DFT results

When Li6BiSb (C2/m) is calculated with vdW-DF2 (remark: doubtful: it includes the strain energy of another functional's geometry), the enthalpy of mixing ΔH_mix from the P63/mmc end members Li3Bi and Li3Sb is 1.160 meV/atom.